Al₃PtMg₃Ge₂ [#189] by r²SCAN -> net magnetic moment 0.00 μB per atom